baddeleyite-type HfO2, titanium–yttrium defect pair (Ti_Hf–Y_Hf), global-minimum configuration found for each charge state by DD-r2SCAN (remark: the pair may not be bound; not checked against measurements) => relaxation volume in charge state -3 with the Fermi level at the valence band maximum 14.6 Å3, relaxation volume at charge -3, Fermi level at the bottom of the conduction band 10.8 Å3
alpha-Al2O3, yttrium–oxygen defect pair (Y_Al–O_i), global-minimum configuration found for each charge state by DFT-HSE06 (remark: not checked against measurements) => relaxation volume in charge state +1 with the Fermi level at the valence band maximum 21.9 Å3, relaxation volume at charge +1, Fermi level at the bottom of the conduction band 30.1 Å3